Relaxed structures from a DFT study of an In vacancy near the interface of Al2O3 on cation-terminated In0.5Ga0.5As(001)

They can include metastable forms and reference structures, such as a clean host or a free molecule. Learned potentials proposed many of the starting structures, and made any amorphous part.

A periodic cell (Al58As48Ga28H2In27O98, charge -1), relaxed in r2SCAN:
261
Lattice="11.849 0 0 0 11.7451 0 0.4268 0.5867 31.418" pbc="T T T"
In 6.448 5.706 0.019
In 0.405 0.154 0.097
Ga 9.271 3.63 0.066
O 7.932 10.707 0.14
Ga 2.684 3.3 0.353
In 6.19 0.192 0.46
In 10.754 6.305 0.537
Ga 2.876 9.135 0.913
Ga 8.926 9.331 0.876
As 7.768 1.952 1.593
As 4.406 4.759 1.568
As 1.448 7.36 1.709
As 7.453 7.564 1.762
As 10.589 10.762 1.907
As 1.641 1.725 2.021
As 4.426 10.695 1.962
Ga 9.223 6.372 2.991
Ga 9.086 0.481 3.129
As 0.118 3.288 3.131
In 6.06 3.304 3.065
Ga 3.052 6.147 3.112
In 0.224 9.105 3.259
In 5.978 9.074 3.317
Ga 3.107 0.379 3.46
As 7.812 4.764 4.474
As 1.711 4.536 4.615
As 7.736 10.609 4.608
As 4.586 1.849 4.732
As 10.551 1.888 4.659
As 4.375 7.562 4.726
As 10.417 7.7 4.716
As 1.803 10.526 4.793
In 6.167 6.141 6.026
In 6.142 0.281 6.132
Ga 9.074 3.336 6.06
In 0.147 6.122 6.077
Ga 9.031 9.149 6.14
In 0.187 0.296 6.154
Ga 3.14 3.2 6.174
Ga 3.128 9.066 6.234
As 7.742 1.799 7.563
As 4.517 4.723 7.564
As 10.406 4.719 7.624
As 1.725 7.584 7.621
As 7.661 7.654 7.591
As 4.51 10.579 7.631
As 10.397 10.604 7.616
As 1.763 1.763 7.651
In 6.094 3.231 9.036
Ga 3.128 0.285 9.091
Ga 9.052 0.325 9.076
In 0.139 3.231 9.096
Ga 3.136 6.15 9.054
Ga 9.031 6.194 9.057
In 6.07 9.093 9.1
In 11.967 9.082 9.062
As 4.492 1.774 10.539
As 1.744 4.726 10.54
As 7.672 4.721 10.533
As 1.715 10.563 10.529
As 7.682 10.576 10.544
As 10.403 1.758 10.585
As 4.474 7.596 10.56
As 10.392 7.616 10.569
In 6.105 0.322 12.009
Ga 3.096 3.247 11.974
Ga 9.033 3.264 12.004
Ga 3.05 9.056 11.956
Ga 9.01 9.075 12.011
In 11.988 0.265 12.059
In 6.092 6.158 12.059
In 11.997 6.16 12.063
As 4.439 10.528 13.341
As 1.708 1.84 13.465
As 7.671 1.838 13.485
As 4.457 4.676 13.484
As 10.403 4.673 13.54
As 1.707 7.666 13.546
As 10.357 10.508 13.493
As 7.693 7.614 13.561
Ga 3.113 0.287 14.735
Ga 9.021 0.309 14.881
Ga 3.086 6.137 14.929
In 6.016 9.152 14.886
In 6.003 3.209 15.009
In 11.967 3.229 15.089
Ga 9.054 6.098 15.057
In 11.837 9.005 15.064
As 1.642 10.72 16.198
As 4.52 1.49 16.332
As 7.481 10.786 16.296
As 4.523 7.581 16.381
As 10.396 1.599 16.485
As 7.679 4.563 16.522
As 1.792 4.729 16.484
As 10.405 7.458 16.686
Ga 2.917 9.068 17.412
Ga 8.769 9.129 17.492
Ga 3.076 2.92 17.624
In 6.434 6.449 17.799
In 0.44 0.489 18.011
Ga 8.901 2.83 17.999
O 1.538 8.023 18.15
In 6.096 0.406 18.283
In 0.525 6.195 18.32
O 7.394 8.175 18.387
O 1.629 2.133 18.581
O 7.873 1.504 18.912
O 4.339 3.346 18.939
H 9.668 3.71 19.019
O 2.829 10.036 19.091
O 8.758 10.182 19.111
O 3.353 6.026 19.513
O 4.34 0.711 19.59
Al 1.369 9.007 19.589
O 5.742 10.262 19.671
O 0.731 4.618 19.767
Al 4.575 4.851 19.79
O 6.064 5.846 19.788
Al 7.238 9.306 19.761
O 11.514 9.336 19.834
O 11.68 11.764 19.939
Al 1.163 2.952 20.075
Al 10.207 10.641 20.122
Al 4.056 10.8 20.151
O 11.794 6.949 20.46
Al 4.395 2.256 20.571
Al 8.037 1.478 20.736
O 11.48 2.499 20.829
O 6.295 2.21 20.872
O 2.271 8.329 20.95
Al 3.099 6.818 21.004
O 9.597 0.483 21.099
O 2.614 2.929 21.09
O 7.204 8.21 21.191
Al 0.462 5.507 21.254
Al 11.016 8.329 21.332
O 4.766 4.027 21.372
Al 6.203 6.717 21.368
O 9.595 9.522 21.391
O 8.589 3.094 21.493
Al 11.444 0.834 21.626
O 3.203 10.621 21.805
Al 6.723 3.687 21.899
O 7.365 11.919 21.892
Al 10.311 3.28 21.959
O 2.127 5.659 21.992
O 4.555 6.928 21.983
O 4.33 1.194 22.155
O 10.968 4.907 22.244
O 1.265 0.924 22.378
Al 3.07 4.077 22.446
O 6.939 5.434 22.352
O 9.911 7.378 22.473
Al 8.507 8.537 22.491
O 0.342 9.031 22.519
Al 2.158 9.25 22.481
Al 6.008 1.073 22.6
Al 9 11.475 22.795
Al 2.893 12.12 22.807
O 10.883 11.412 22.999
O 11.021 2.318 23.268
O 6.541 2.681 23.336
Al 10.276 6.019 23.512
O 1.603 3.74 23.61
O 2.874 8.091 23.637
O 4.154 4.745 23.705
O 8.559 9.946 23.656
Al 1.044 2.049 23.793
Al 3.785 6.548 23.825
O 7.617 7.664 23.824
Al 11.796 10.191 23.823
O 8.867 1.144 23.929
Al 7.272 5.967 24.051
O 1.773 10.307 24.083
O 8.947 5.146 24.246
O 2.813 1.286 24.346
O 6.206 12.185 24.35
O 11.733 6.334 24.486
Al 7.362 1.761 24.573
O 5.272 6.808 24.727
Al 1.173 5.087 24.754
Al 10.312 1.672 24.932
Al 8.17 8.918 25.092
Al 2.377 8.951 25.114
O 12.097 1.404 25.221
O 10.995 9.518 25.232
Al 5.021 4.651 25.265
O 6.782 4.779 25.259
O 2.605 5.948 25.252
O 6.348 9.53 25.361
O 9.457 7.532 25.586
Al 8.533 4.135 25.749
O 10.251 3.348 25.838
Al 11.378 7.735 25.765
Al 6.108 11.216 25.841
Al 3.715 1.444 25.878
Al 5.373 8.162 25.881
O 7.853 2.504 26.022
O 4.619 3.02 25.97
O 1.22 8.294 26.244
O 3.703 8.725 26.226
O 1.044 4.267 26.326
O 9.743 12.233 26.281
O 4.593 11.78 26.497
O 8.564 9.698 26.677
Al 10.259 10.487 26.691
Al 0.767 0.975 26.814
O 4.473 5.357 26.905
O 12.091 11.106 27.035
O 2.41 1.436 27.111
Al 11.451 3.613 27.142
Al 2.585 5.081 27.071
O 11.112 6.547 27.141
Al 9.344 6.648 27.111
O 6.508 7.494 27.095
O 6.974 12.028 27.203
O 8.655 5.058 27.278
Al 8.453 1.314 27.403
Al 2.57 8.055 27.625
Al 4.827 3.64 27.755
O 11.593 1.988 27.857
O 1.855 6.424 28.032
Al 7.568 8.877 28.034
Al 5.533 6.356 28.146
O 3.085 3.766 28.236
O 10.799 9.371 28.192
O 4.923 2.041 28.446
O 4.115 7.547 28.439
O 5.963 9.766 28.401
Al 5.444 12.022 28.362
O 8.539 2.699 28.534
O 6.157 4.653 28.507
O 8.776 7.496 28.478
Al 12.05 6.166 28.581
Al 12.231 10.285 28.565
O 11.781 4.416 28.742
O 1.97 9.469 28.72
Al 3.117 1.862 28.754
Al 7.89 4.267 28.758
O 9.307 12.102 28.835
O 3.729 11.831 29.113
Al 10.781 1.214 29.266
Al 5.132 8.608 29.424
Al 9.92 8.464 29.483
O 8.389 9.576 29.481
O 6.154 7.192 29.737
O 11.876 11.59 29.702
O 11.262 7.064 29.821
Al 2.977 10.479 29.823
Al 8.122 11.238 29.808
O 6.538 12.035 29.846
O 1.834 2.038 29.967
Al 0.706 3.427 30.063
O 8.179 4.898 30.422
O 11.144 2.381 30.575
O 4.143 9.382 30.619
H 4.154 3.09 30.915
O 1.52 4.55 31.127
O 10.302 8.802 31.199
O 2.17 10.855 31.336

A periodic cell (Al58As48Ga28H2In27O98, charge -1), relaxed in r2SCAN:
261
Lattice="11.849 0 0 0 11.7451 0 0.4268 0.5867 31.418" pbc="T T T"
In 6.62 5.716 0.013
O 7.933 10.695 0.132
Ga 9.168 3.288 0.174
In 11.293 6.644 0.323
In 6.152 0.152 0.48
Ga 2.571 3.311 0.608
Ga 2.916 9.263 0.906
Ga 9.039 9.397 0.861
As 4.504 4.77 1.458
As 7.716 1.875 1.656
As 7.561 7.597 1.739
As 10.45 4.673 1.768
As 1.6 7.463 1.765
As 4.349 10.841 2.027
As 10.657 10.874 1.981
As 1.466 2.425 2.673
In 6.012 3.325 3.084
Ga 3.194 6.065 3.109
Ga 8.944 6.073 3.124
In 5.976 9.101 3.24
Ga 9.141 0.576 3.299
In 0.245 9.115 3.328
Ga 3.008 0.649 3.513
As 1.87 4.306 4.342
As 10.532 2.109 4.569
As 10.38 7.556 4.59
As 7.783 10.544 4.556
As 7.614 4.673 4.682
As 4.379 7.606 4.676
As 4.702 1.796 4.802
As 1.759 10.635 4.802
In 0.109 5.858 5.857
In 11.846 0.404 6.053
Ga 8.99 3.136 6.116
Ga 3.199 3.185 6.14
In 6.042 6.159 6.113
Ga 9.063 9.05 6.088
In 6.195 0.153 6.153
Ga 3.046 9.06 6.179
As 1.655 7.444 7.463
As 1.739 1.734 7.566
As 10.359 4.633 7.573
As 4.466 4.692 7.62
As 7.657 7.63 7.581
As 4.476 10.509 7.605
As 10.382 10.552 7.568
As 7.664 1.697 7.663
Ga 3.08 0.254 9.026
In 0.133 3.185 9.045
Ga 3.056 6.124 9.032
Ga 9.037 6.148 9.017
In 11.954 8.99 8.956
Ga 9.033 0.229 9.087
In 6.04 3.181 9.074
In 6.051 9.054 9.091
As 4.425 1.72 10.538
As 1.693 4.689 10.534
As 7.667 4.682 10.509
As 4.438 7.55 10.532
As 10.379 7.581 10.537
As 1.688 10.489 10.457
As 10.4 1.705 10.554
As 7.649 10.521 10.564
Ga 3.031 9.025 11.924
In 6.069 0.291 11.999
Ga 3.05 3.21 11.963
Ga 9.025 3.214 11.974
In 6.07 6.114 12.026
In 11.963 6.13 12.05
Ga 8.992 9.021 12
In 11.979 11.946 12.01
As 4.41 10.492 13.334
As 1.675 1.786 13.45
As 7.653 1.804 13.467
As 4.433 4.638 13.465
As 10.379 4.632 13.528
As 1.689 7.636 13.527
As 7.668 7.566 13.549
As 10.341 10.47 13.475
Ga 3.089 11.999 14.731
Ga 3.071 6.111 14.908
In 6.001 9.119 14.869
Ga 9.008 12.021 14.863
In 5.988 3.18 14.989
Ga 9.029 6.054 15.043
In 11.827 8.98 15.046
In 11.946 3.188 15.072
As 1.618 10.698 16.205
As 4.501 1.468 16.325
As 7.466 10.758 16.286
As 4.503 7.558 16.373
As 10.372 1.569 16.485
As 7.652 4.535 16.521
As 1.776 4.699 16.464
As 10.385 7.434 16.67
Ga 2.903 9.05 17.409
Ga 8.761 9.113 17.489
Ga 3.07 2.909 17.62
In 6.421 6.438 17.79
In 0.427 0.481 18.017
Ga 8.878 2.811 17.99
O 1.53 7.998 18.157
In 6.079 0.392 18.268
In 0.497 6.181 18.283
O 7.385 8.16 18.389
O 1.621 2.126 18.585
O 7.843 1.498 18.924
O 4.329 3.337 18.946
H 9.65 3.683 19.016
O 2.816 10.021 19.094
O 8.751 10.171 19.116
O 3.368 6.031 19.518
O 4.335 0.705 19.608
Al 1.356 8.983 19.591
O 5.729 10.251 19.669
O 0.731 4.633 19.761
Al 4.578 4.846 19.787
O 6.069 5.838 19.793
Al 7.226 9.3 19.752
O 11.507 9.346 19.835
O 11.663 11.774 19.955
Al 1.158 2.963 20.067
Al 10.196 10.649 20.125
Al 4.044 10.791 20.148
O 11.799 6.971 20.476
Al 4.377 2.254 20.577
Al 8.016 1.485 20.744
O 11.475 2.511 20.821
O 6.278 2.217 20.901
Al 3.107 6.82 21.005
O 2.275 8.327 20.957
O 9.58 0.5 21.115
O 2.602 2.939 21.094
Al 0.468 5.522 21.247
O 7.205 8.217 21.193
Al 11.015 8.348 21.339
O 4.756 4.037 21.379
Al 6.205 6.722 21.362
O 9.599 9.546 21.41
O 8.573 3.108 21.499
Al 11.434 0.853 21.633
O 3.204 10.627 21.81
Al 10.303 3.293 21.94
Al 6.713 3.7 21.913
O 7.349 11.938 21.919
O 2.132 5.666 21.997
O 4.56 6.939 21.997
O 4.309 1.214 22.181
O 10.966 4.917 22.231
O 1.257 0.93 22.396
Al 3.079 4.086 22.445
O 6.932 5.448 22.364
O 9.905 7.399 22.48
Al 8.502 8.56 22.497
O 0.346 9.06 22.522
Al 2.164 9.256 22.478
Al 5.991 1.1 22.613
Al 8.983 11.505 22.809
Al 2.882 12.116 22.831
O 10.867 11.448 23.029
O 11.017 2.329 23.251
O 6.526 2.707 23.363
Al 10.285 6.03 23.495
O 1.612 3.756 23.62
O 2.879 8.101 23.647
O 4.165 4.752 23.714
O 8.544 9.973 23.667
Al 1.048 2.068 23.799
Al 3.805 6.561 23.821
O 7.6 7.693 23.831
Al 11.806 10.226 23.818
O 8.839 1.185 23.948
Al 7.266 5.993 24.055
O 1.791 10.335 24.076
O 8.946 5.183 24.244
O 6.174 0.467 24.376
O 2.798 1.297 24.373
O 11.754 6.354 24.457
Al 7.332 1.785 24.608
Al 1.195 5.11 24.754
O 5.274 6.81 24.759
Al 10.316 1.698 24.903
Al 8.153 8.946 25.096
Al 2.387 8.979 25.112
O 12.092 1.467 25.241
O 11.005 9.546 25.223
Al 5.024 4.664 25.281
O 6.791 4.792 25.264
O 2.64 5.945 25.275
O 6.326 9.549 25.384
O 9.459 7.566 25.573
Al 8.536 4.153 25.723
Al 11.387 7.764 25.724
O 10.242 3.378 25.792
Al 3.672 1.473 25.914
Al 5.376 8.167 25.914
Al 6.054 11.232 25.854
O 4.606 3.037 26.008
O 7.83 2.528 26.075
O 1.227 8.312 26.228
O 3.708 8.758 26.236
O 9.74 0.503 26.259
O 1.05 4.301 26.334
O 4.549 11.807 26.54
O 8.559 9.717 26.684
Al 10.264 10.508 26.675
Al 0.724 1.054 26.854
O 4.515 5.356 26.958
O 12.095 11.167 27.021
Al 11.422 3.687 27.114
Al 2.609 5.097 27.08
O 11.128 6.544 27.07
Al 9.362 6.658 27.08
O 6.55 7.483 27.094
O 2.376 1.501 27.163
O 6.921 12.066 27.198
O 8.715 5.045 27.27
Al 8.443 1.267 27.355
Al 2.582 8.098 27.624
Al 4.847 3.657 27.792
O 11.538 2.083 27.867
O 1.897 6.459 28.012
Al 7.596 8.857 28.04
Al 5.593 6.344 28.166
O 10.787 9.446 28.164
O 3.091 3.798 28.29
O 4.145 7.574 28.436
O 6.009 9.74 28.425
Al 5.404 12.08 28.38
O 4.903 2.08 28.518
O 8.854 2.669 28.534
O 6.275 4.609 28.5
Al 12.085 6.216 28.494
O 8.835 7.49 28.473
Al 12.175 10.41 28.582
Al 8.031 4.222 28.749
O 11.778 4.492 28.726
O 1.923 9.529 28.709
Al 3.068 1.922 28.819
O 9.192 12.057 28.791
O 3.689 11.884 29.139
Al 10.459 1.5 29.199
Al 9.966 8.512 29.459
Al 5.166 8.596 29.451
O 8.397 9.525 29.524
O 11.657 11.765 29.639
O 6.186 7.159 29.746
O 11.376 7.212 29.69
Al 2.982 10.482 29.791
Al 8.067 11.186 29.811
O 6.502 12.024 29.856
O 1.686 2.056 30.012
Al 0.658 3.528 30.083
O 8.366 4.792 30.423
O 10.896 2.679 30.583
O 4.157 9.42 30.608
O 1.534 4.604 31.12
O 10.49 8.952 31.142
H 3.872 2.82 31.266
O 2.12 10.861 31.273
In 0.705 0.649 31.399

A periodic cell (Al58As48Ga28H2In27O98, net moment 1 μB), relaxed in r2SCAN:
261
Lattice="11.849 0 0 0 11.7451 0 0.4268 0.5867 31.418" pbc="T T T"
In 0.471 0.031 0.039
In 6.575 5.644 0.004
Ga 9.194 3.26 0.144
O 7.882 10.646 0.133
Ga 2.853 3.269 0.212
In 11.272 6.637 0.327
In 6.193 0.192 0.431
Ga 2.859 9.171 0.83
Ga 8.99 9.354 0.865
As 4.44 4.751 1.529
As 2.339 1.169 1.652
As 7.724 1.881 1.671
As 7.522 7.534 1.729
As 10.449 4.657 1.78
As 1.544 7.45 1.807
As 4.162 10.992 1.83
As 10.588 10.837 1.92
In 5.981 3.29 3.092
Ga 8.93 6.047 3.174
Ga 3.089 6.075 3.167
Ga 9.165 0.547 3.292
In 6.025 9.046 3.301
In 0.13 9.125 3.304
Ga 2.99 0.371 3.815
As 10.577 2.132 4.518
As 10.292 7.6 4.636
As 7.687 10.644 4.588
As 1.736 4.61 4.659
As 7.565 4.658 4.698
As 4.319 7.654 4.689
As 4.563 1.866 4.841
As 1.61 10.516 4.951
In 11.772 0.458 6.123
Ga 9.032 3.175 6.092
In 11.9 6.097 6.068
In 6.012 6.187 6.129
Ga 8.967 9.101 6.104
In 6.112 0.251 6.205
Ga 3.065 3.236 6.235
Ga 3.033 9.064 6.297
As 1.673 1.75 7.639
As 7.668 1.767 7.65
As 4.42 4.743 7.648
As 10.32 4.681 7.613
As 1.644 7.55 7.638
As 7.605 7.662 7.608
As 10.307 10.585 7.593
As 4.448 10.562 7.658
Ga 3.047 0.292 9.091
Ga 8.982 0.274 9.113
In 6.034 3.232 9.084
In 11.93 3.235 9.102
Ga 3.036 6.147 9.121
Ga 8.988 6.175 9.056
In 6.02 9.089 9.136
In 11.895 9.097 9.054
As 4.417 1.769 10.548
As 7.628 4.726 10.548
As 1.658 10.557 10.528
As 10.355 1.738 10.582
As 1.663 4.714 10.581
As 4.418 7.591 10.58
As 10.339 7.613 10.564
As 7.621 10.56 10.59
In 6.047 0.332 12.027
Ga 3.038 3.242 11.995
Ga 8.995 3.25 12.006
Ga 3 9.06 11.967
Ga 8.966 9.058 12.03
In 11.941 0.264 12.068
In 6.047 6.157 12.078
In 11.933 6.171 12.085
As 4.393 10.527 13.35
As 1.663 1.831 13.478
As 7.632 1.837 13.49
As 4.415 4.667 13.49
As 10.359 4.662 13.548
As 10.319 10.499 13.499
As 7.655 7.605 13.577
As 1.667 7.667 13.553
Ga 3.076 0.288 14.747
Ga 8.994 0.312 14.884
Ga 3.055 6.139 14.93
In 5.988 9.16 14.889
In 5.971 3.211 15.016
In 11.936 3.232 15.101
Ga 9.018 6.084 15.068
In 11.808 9.01 15.073
As 1.614 10.719 16.207
As 4.503 1.481 16.332
As 7.465 10.784 16.3
As 4.503 7.58 16.374
As 10.373 1.596 16.493
As 7.648 4.559 16.531
As 1.775 4.726 16.486
As 10.383 7.451 16.685
Ga 2.908 9.071 17.404
Ga 8.763 9.131 17.493
Ga 3.077 2.923 17.625
In 6.42 6.462 17.794
In 0.431 0.498 18.017
Ga 8.885 2.835 18.003
O 1.535 8.019 18.145
In 6.095 0.408 18.281
In 0.506 6.201 18.31
O 7.385 8.181 18.387
O 1.63 2.136 18.58
O 7.865 1.508 18.924
O 4.349 3.343 18.938
H 9.656 3.719 19.019
O 2.831 10.037 19.084
O 8.763 10.184 19.116
O 3.385 6.033 19.506
O 4.349 0.715 19.596
Al 1.374 9.002 19.584
O 5.747 10.266 19.672
O 0.749 4.632 19.763
Al 4.597 4.85 19.782
O 6.087 5.843 19.788
Al 7.241 9.313 19.76
O 11.523 9.347 19.83
O 11.682 11.773 19.949
Al 1.174 2.964 20.07
Al 10.213 10.651 20.123
Al 4.061 10.8 20.142
O 11.813 6.965 20.465
Al 4.399 2.258 20.573
Al 8.041 1.485 20.745
O 11.491 2.509 20.82
O 6.301 2.214 20.896
O 2.29 8.329 20.941
Al 3.124 6.822 20.994
O 9.604 0.499 21.113
O 2.625 2.937 21.086
Al 0.487 5.52 21.248
O 7.222 8.221 21.194
Al 11.034 8.347 21.331
O 4.779 4.035 21.369
Al 6.227 6.723 21.358
O 9.617 9.543 21.402
O 8.595 3.106 21.499
Al 11.455 0.851 21.628
O 3.221 10.625 21.796
Al 10.324 3.292 21.945
Al 6.739 3.699 21.907
O 7.375 11.936 21.918
O 2.153 5.667 21.99
O 4.579 6.934 21.982
O 4.334 1.207 22.168
O 10.988 4.916 22.231
O 1.278 0.93 22.384
Al 3.098 4.084 22.435
O 6.957 5.448 22.358
O 9.928 7.397 22.471
Al 8.526 8.559 22.491
O 0.366 9.055 22.516
Al 2.184 9.253 22.464
Al 6.015 1.099 22.607
Al 9.009 11.505 22.809
Al 2.903 12.113 22.814
O 10.892 11.445 23.023
O 11.04 2.329 23.255
O 6.549 2.707 23.359
Al 10.307 6.031 23.49
O 1.636 3.75 23.61
O 2.907 8.097 23.626
O 4.19 4.749 23.697
O 8.58 9.971 23.664
Al 1.071 2.062 23.793
Al 3.835 6.557 23.804
O 7.639 7.69 23.831
Al 11.831 10.223 23.813
O 8.865 1.179 23.953
Al 7.292 5.993 24.049
O 1.817 10.331 24.064
O 8.975 5.178 24.241
O 6.199 0.467 24.371
O 2.826 1.286 24.355
O 11.779 6.352 24.446
Al 7.357 1.787 24.605
Al 1.214 5.104 24.738
O 5.316 6.807 24.726
Al 10.342 1.692 24.907
Al 8.204 8.941 25.091
Al 2.423 8.976 25.089
O 12.119 1.453 25.235
Al 5.063 4.638 25.246
O 11.043 9.549 25.231
O 6.825 4.784 25.255
O 2.664 5.937 25.258
O 6.378 9.541 25.382
O 9.5 7.56 25.564
Al 8.567 4.146 25.719
Al 11.425 7.758 25.709
O 10.271 3.369 25.803
Al 6.104 11.223 25.841
Al 3.719 1.449 25.882
Al 5.42 8.157 25.885
O 4.653 3.013 25.966
O 7.859 2.523 26.075
O 1.267 8.294 26.199
O 3.751 8.744 26.205
O 9.776 0.501 26.272
O 1.067 4.3 26.322
O 4.594 11.784 26.529
O 8.609 9.706 26.686
Al 10.31 10.507 26.688
Al 0.757 1.049 26.846
O 4.557 5.344 26.913
Al 2.642 5.092 27.038
O 2.418 1.473 27.122
Al 11.454 3.68 27.122
O 11.163 6.547 27.069
Al 9.398 6.651 27.069
O 6.587 7.475 27.082
O 12.119 11.17 27.052
O 6.971 12.044 27.196
O 8.744 5.042 27.267
Al 8.485 1.27 27.366
Al 2.622 8.079 27.581
Al 4.883 3.642 27.743
O 11.578 2.076 27.88
O 1.939 6.446 27.996
Al 7.636 8.85 28.021
Al 5.623 6.322 28.126
O 3.13 3.789 28.223
O 10.829 9.453 28.197
Al 5.437 12.064 28.348
O 4.186 7.553 28.405
O 6.049 9.724 28.429
O 4.936 2.058 28.454
O 8.856 2.665 28.543
O 6.296 4.595 28.481
Al 12.128 6.217 28.482
O 8.869 7.478 28.466
O 1.975 9.504 28.635
Al 12.224 10.411 28.612
Al 8.046 4.213 28.734
O 11.833 4.493 28.74
Al 3.11 1.912 28.754
O 9.243 12.054 28.818
O 3.732 11.865 29.143
Al 10.549 1.446 29.233
Al 5.21 8.559 29.428
Al 9.989 8.5 29.453
O 8.425 9.514 29.514
O 6.204 7.111 29.74
O 11.427 7.209 29.694
Al 3.035 10.424 29.723
O 11.733 11.771 29.698
Al 8.084 11.172 29.791
O 6.53 12.036 29.832
O 1.763 2.065 29.933
Al 0.704 3.491 30.071
O 8.361 4.773 30.433
O 10.93 2.685 30.589
H 4.291 3.267 30.601
O 4.202 9.375 30.592
O 1.609 4.471 31.202
O 10.441 8.886 31.169
O 2.041 10.638 31.152
